formula, system, theory, remark, result
interstitial B at the (011) twin boundary in NiSi with the MnP structure, "minimum-energy interstitial configuration, one solute per 0.66 nm²", r²SCAN, not checked against measurements, segregation energy from an interstitial site in bulk NiSi (negative if bound) -0.50 eV
interstitial H at the coincidence interface of Pnma NiSi(010) with Ta-terminated WC-type TaN(0001), "areal solute density 1/1.42 nm⁻², commensurate 5:19 surface cells, θ = 7.4°, ε(TaN) = 3.5%, -3%", RPBE, "not checked against measurements; an idealized interface, with no sites tried inside the TaN", segregation energy from an interstitial site in bulk NiSi (negative if bound) (most stable site) -1.19 eV